Crystal & Space group & System & Theory & Result \\
\hline
ScMg$_2$Pt & F$\bar{4}$3m, #216 & - & r²SCAN & interband ε$_2$ at 3 eV 14; interband ε$_2$ at 5 eV 14 \\
CuGa$_3$As$_2$Te$_2$ & P$\bar{4}$m2, #115 & - & r2SCAN+rVV10 & density-of-states mass of conduction electrons 0.094 m_0; N$_c$ at 300 K 7.2e+17 cm^-3; energy separation to the next conduction band 0.54 eV; hole eff. mass 0.38 m_0; density of states effective mass of holes 1.1 m_0; VB effective density of states at 300 K 2.8e+19 cm^-3 \\
BaAu6Zn12 & R-3m & - & r²SCAN & average Bader charge of Ba 1.28 e; average Bader charge of Au -0.89 e; average Bader charge of Zn 0.34 e \\
α-dizinc pyrophosphate & - & - & r²SCAN & B/G ratio 2.13; v$_l$ 6.55 km/s; transverse sound velocity 3.52 km/s; average sound velocity 3.93 km/s; characteristic Debye temperature Θ 525 K; glass limit of κ$_{lat}$ 1.5 W/(m·K) \\
Cs$_3$OsH$_7$ & Fmm2, #42 & 189Os Mössbauer spectrum & r²SCAN & Os Mössbauer isomer shift with respect to the ¹⁸⁹Ir source 0.06 mm/s \\
ordered LaIn$_{0.25}$Al$_{0.75}$ & R$\bar{3}$m, #166 & - & r²SCAN & interband ε$_2$ at 0.5 eV 6.3; interband ε$_2$ at 0.75 eV 24; interband ε$_2$ at 1 eV 44; interband ε$_2$ at 1.25 eV 55; interband ε$_2$ at 1.5 eV 42; interband ε$_2$ at 2 eV 20 \\
WPdPt & Imm2, #44 & - & r²SCAN & density of states at the Fermi level with spin-orbit coupling 0.52 per eV per atom \\
K$_4$TlCl$_5$ & Immm, #71 & - & r2SCAN+rVV10 & b-axis electron effective mass 0.45 m_0; electron effective mass along the a axis 0.92 m_0 \\
Sr$_5$Ga$_2$P$_6$ & Pbam, #55 & - & r2SCAN+rVV10 & computed smallest direct band-gap energy E$_g$,dir 0.32 eV \\
Ag$_4$SnSb & P4mm, #99 & - & r²SCAN & real dielectric function ε$_1$(633 nm) -4.0; ε$_2$ at 633 nm 16 \\
Pb$_2$HgO$_2$Cl$_2$ & C2/m, #12 & - & r2SCAN+rVV10 & V$_{zz}$(Cl) 1.53 ×10²¹ V/m²; EFG asymmetry parameter η at the Cl site 0.27; size of the Cl NMR quadrupolar coupling C$_Q$ 3.02 MHz; highest-frequency Cl NQR line 1.53 MHz \\
Zr$_3$Ni$_2$Ge$_4$ & C2/m, #12 & - & r²SCAN & average Bader charge of Zr 1.50 e; average Bader charge of Ni -0.47 e; average Bader charge of Ge -0.89 e \\
Ag$_2$TiV$_2$S$_6$ & C2/m, #12 & - & r²SCAN & average volume per atom 20.7 Å3/atom \\
KNiPaS4 & P-1 & - & r²SCAN & energy above hull (E$_{hull}$) 42 meV per atom; cohesive energy 4.78 eV/atom; volumetric mass density 4.42 g/cc; heat of formation with spin-orbit effects included -1.402 eV/atom \\
Sc2RhPt & P4/mmm & - & r²SCAN & abs. cross section per particle volume (small sphere in water, 400–700 nm) 27 μm²/μm³; abs. cross section per particle volume (small sphere in water, 700–1350 nm) 5.9 μm²/μm³ \\
La$_2$Rh$_{12}$Sb$_7$ & P$\bar{3}$, #147 & - & r²SCAN & La 5d PDOS at E$_F$ (states/eV/La atom) 0.71; La 4f PDOS at E$_F$ (states/eV/La atom) 0.086; Rh 4d PDOS at E$_F$ (states/eV/Rh atom) 0.90; Sb 5s PDOS at E$_F$ (states/eV/Sb atom) 0.051; Sb 5p PDOS at E$_F$ (states/eV/Sb atom) 0.35 \\
Ru$_2$Rh$_4$Pd & R$\bar{3}$m, #166 & - & r²SCAN & abs. cross section per particle volume (small sphere in water, 400–700 nm) 6.5 μm²/μm³; abs. cross section per particle volume (small sphere in water, 700–1350 nm) 1.3 μm²/μm³ \\
francium phosphide & P6$_3$/mmc, #194 & - & r2SCAN+rVV10 & product of resistivity and electron mean free path along the least favourable axis 433 ×10⁻¹⁶ Ω m² \\
TbMn$_2$Ge$_2$ & I4/mmm, #139 & - & r²SCAN & shear modulus 52.5 GPa; elastic modulus 131 GPa; Poisson coefficient 0.25; volumetric mass density 7.59 g/cc; hydrostatic bulk modulus 86.0 GPa; universal anisotropy index (5G_V/G$_R$ + K$_V$/K$_R$ − 6) 0.00 \\
Cs$_3$Cr$_2$O$_8$H & C2/c, #15 & - & r²SCAN & average volume per atom 19.1 Å3/atom \\
Hf3Si & I4/mmm & - & r²SCAN & average volume per atom 19.6 Å3/atom \\
Ca$_3$Si$_9$B$_{36}$C & R3m, #160 & - & r²SCAN & average volume of calcium atoms by Bader partitioning 11.9 Å3; average volume of silicon atoms by Bader partitioning 13.0 Å3; average volume of boron atoms by Bader partitioning 9.0 Å3; average volume of carbon atoms by Bader partitioning 14.7 Å3 \\
RbCoTeO$_6$ & P312, #149 & - & r2SCAN+U & volume magnetization μ$_{0M}$ 0.17 T \\
Y2GeAs & Cmcm & - & r²SCAN & incompressibility 81 GPa \\
La2Ni6Al & P-3m1 & - & r²SCAN & reflectivity (450 nm) 50 %; reflectivity (550 nm) 58 %; reflectivity (633 nm) 59 %; reflectivity (650 nm) 59 % \\
Ti$_6$MoBi$_2$ & P$\bar{6}$2m, #189 & - & r²SCAN & formation enthalpy -0.09 eV/atom \\
Cu6GeMoS8 & F-43m & - & r²SCAN & energy above hull (E$_{hull}$) 47 meV per atom; cohesive energy 3.98 eV/atom; volumetric mass density 4.62 g/cc \\
Y$_2$MnSe$_4$ & Fd$\bar{3}$m, #227 & - & HSE06 & computed smallest direct band-gap energy E$_g$,dir 2.02 eV \\
RbK₄CuO₂Se & P4/mmm, No. 123 & - & r2SCAN+rVV10 shifted to the HSE06 gap & computed absorption onset energy minus bandgap 0.41 eV; lowest photon energy with direct absorption coefficient α$_{dir}$ ≥ 10 μm⁻¹ 4.11 eV; 589 nm absorption coefficient due to k-conserving transitions 0.00 per μm; ideal PCE at 0.5 μm absorber thickness (direct transitions only) 3.0 % \\
YCuHfS4 & Imma & - & r²SCAN & computed electronic band gap 0.27 eV \\
Ca$_8$Fe$_5$W$_3$O$_{24}$ & P$\bar{1}$, #2 & - & r2SCAN+U & average Bader charge of Ca 1.61 e; average Bader charge of Fe 1.85 e; average Bader charge of W 3.17 e; average Bader charge of O -1.32 e \\
BaPt2Zn3 & C2/m & - & r²SCAN & bandgap calculated with spin–orbit coupling (SOC) 0.00 eV \\